Simulation summary

Formula	Symmetry	Case	Functional	Result
CdHgSeTe	P3m1	neutral Cd antisite on the Hg site (Cd(Hg)) (next to 4 Te), 48-atom host supercell	GGA-PBEsol	computed gap between filled and empty levels 0.000 eV
CdZnGeO₄	Cm	neutral vacancy on the Ge sublattice (V(Ge)) (6-fold site), 28-atom host supercell	PBE0	computed gap between filled and empty levels 1.916 eV; net spin moment of the cell 4 μB; largest spin moment on one atom 0.837 μB
Sn3Ge5Se2Te6	Cm	neutral Se-on-Sn antisite (site 1 of 3), 48-atom cell	HSE06 hybrid DFT	computed gap between filled and empty levels 0.069 eV
Bi₂Ge₃O₉	P6₃/m	P substituting for O (P(O)) (next to 1 Ge), sublattice concentration 1/18	HSE06 hybrid DFT	computed gap between filled and empty levels 1.918 eV; net spin moment of the cell 1 μB; largest spin moment on one atom 0.464 μB
Zn5S3Se2	R3m	P substituting for S (site 2 of 3), 11.1% P	r2SCAN meta-GGA	computed gap between filled and empty levels 0.000 eV
ordered ReS₀.₅Te₁.₅	P1̄	P substituting for S (P(S)), sublattice concentration 1/6	HSE06+D3(BJ)	computed gap between filled and empty levels 0.000 eV; computed widest gap near the Fermi level 0.539 eV
Ga₃BP₄	P4̄m2	Sn substituting for Ga (Sn(Ga)) (site 2 of 2), sublattice concentration 1/12	GGA-PBEsol	computed gap between filled and empty levels 0.000 eV
In₂GaTeSe₂	P3m1	Si substituting for Ga (Si(Ga)) (next to 1 In and 3 Se), 25% Si substitution	HSE06+D3(BJ)	computed gap between filled and empty levels 0.000 eV